First-principles data

Task: estimate the optB86b-vdW result for CoCN2 (P63/mmc) (-3% biaxial strain in the (0001) plane).
Answer: calculated energy band gap 0.0 eV